DFT results

Compound; Space group; System; Theory; Calculated smallest direct gap [eV]
GaAlN2; R3m, No. 160; +1% uniaxial strain along [11-20]; DD-r2SCANH; 4.544
SrMgO2; P4/mmm, No. 123; -; AM05; 1.989
zirconium disulfide (ZrS2); R-3m, No. 166; at 0.5 GPa; HSE06+D3(BJ); 2.243
KNbO3; Amm2; -1.2% biaxial strain in the (001) plane; HSE06 hybrid DFT; 4.418